DFT results

Task: estimate the GGA-PBE result for MoBe₂C₂ (P3̄m1).
Answer: volume 8.2 Å³ per atom

Task: estimate the r2SCAN+U+rVV10 result for Mn₂MoO₅ (I4₁/amd).
Answer: energy of formation -1.92 eV per atom

Q: What does r²SCAN give for MnCo₄P (Pmn2₁)?
A: The energy of formation is -0.16 eV per atom.

Q: What does r²SCAN give for VMnB₂ (Amm2)?
A: The energy of formation is -0.64 eV per atom.

Q: What does GW (G₀W₀@r2SCAN) give for Ba₂PCl (R3̄m)?
A: The theoretical band gap is 2.29 eV.

Q: What does GGA-PBE give for Ca₄La₃As₃ (P6₃mc)?
A: The volume is 31.2 Å³ per atom.

Q: What does r2SCAN+U give for Fe₂SiO₄F (C2/m)?
A: The net moment is 0.00 μB per atom.

Task: estimate the r2SCAN+rVV10 result for K2SiN2 (Ibam) (no spin).
Answer: density 2.77 g/cm³ and cohesive energy 4.01 eV/atom

Task: estimate the GGA-PBE result for CaY₂As₂ (P4/mbm).
Answer: energy of formation -1.17 eV per atom

Task: estimate the r²SCAN result for LiTl₂AlF₆ (P4/mmm).
Answer: volume 14.0 Å³ per atom

Task: estimate the r²SCAN result for Sr2SiS4 (Ama2).
Answer: electronic permittivity 4.33, lowest optical vibration at Γ 41 cm⁻¹ and highest vibration at Γ, with the longitudinal shift 543 cm⁻¹

Q: What does r2SCAN+U give for MnTiCl₄ (Imma)?
A: The volume is 24.1 Å³ per atom.

Q: What does r2SCAN+rVV10 give for Ca(OH)₂·H₂O (P2₁/m)?
A: The energy of formation is -1.68 eV per atom.

Task: estimate the r2SCAN+rVV10 result for Ba(PF6)2 (P-1).
Answer: theoretical band gap 8.71 eV

Q: What does r²SCAN give for CaFe₂S₄ (Pmna)?
A: The net moment is 0.00 μB per atom.

Q: What does r²SCAN give for Ti₆Ni₇Al₈Si₈ (Fm3̄m) (remark: the magnetic order is undecided)?
A: The net moment is 0.03 μB per atom.

Q: What does HSE give for CsAgBr₂ (P4/nmm)?
A: The theoretical band gap is 3.00 eV.

Task: estimate the r2SCAN+U result for Tl2VF5 (P4/mmm).
Answer: volume 18.9 Å³ per atom

Q: What does r²SCAN give for Na₂V₂B₂O₉ (R3̄)?
A: The volume is 13.1 Å³ per atom.

Task: estimate the HSE result for TeO₂ (Pmc2₁).
Answer: energy of formation -0.89 eV per atom
When TeO2 (P41212) is measured, the formation enthalpy is -77.58 kcal/mol, or -1.121 eV/atom (291 K).

Q: What does the RPA on formation and cohesion (on PBEsol's orbitals) give for ZrCu₂Zn (Fm3̄m) (remark: from hcp Zr)?
A: The formation energy by the RPA is -0.25 eV per atom.

Task: estimate the r2SCANh result for Ca6Sn5Si7O30 (P-1).
Answer: theoretical band gap with spin-orbit coupling 5.07 eV, density 4.44 g/cm³ and energy above competing phases 16 meV/atom

Task: estimate the r2SCANh result for ZnHfTeO₆ (P321).
Answer: energy of formation -2.16 eV per atom

Q: What does r2SCAN+U give for LiFe₂F₆ (C2)?
A: The theoretical band gap is 0.72 eV.